CaGa₂As₂ (P6₃/mmc), Hg atom occupying a Ga lattice site (Hg_Ga), 1 in 28 by DFT (PBEsol) (remark: doubtful) -> ΔE_sub 0.51 eV